DFT results

HSE06 run on K3NaMoWO8 [P3m1] finished: V/N = 17.6 Å³ per atom
PBEsol run on W2V3 [Fmmm] finished: lowest Γ-point phonon frequency excluding acoustic modes (imaginary reported as negative) = 87.37 cm^-1
HSEsol run on alpha-MgCl2 [R-3m] finished: calculated band gap = 6.86 eV; vs experiment: band gap = 9.2 eV
HSE06 run on TiMnCoSn [F-43m], (001) biaxial strain, ε = +3% finished: strain-induced change in total energy = 29.23 meV per atom, mean in-plane normal stress in the tension-positive convention = 11.06 GPa
r²SCAN+rVV10+SOC run on ZnIn2GeN4 [I-42m] finished: V/N = 13.3 Å³ per atom
MGGAC run on Al2BP2As [I-4m2] finished: calculated band gap = 1.52 eV
PBEsol run on HfGeO4 [Pmmm] (remark: doubtful: two programs disagree under PBEsol) finished: average lattice thermal conductivity at 300 K = 8.316 W/m·K, direction-averaged lattice contribution to the thermal conductivity at 300 K with every element isotopically pure = 8.363 W/m·K
MACE-MPA-0+D3(BJ) (machine-learned potential) run on RbK2P [Fm-3m] finished: formation energy per atom = -0.24 eV/atom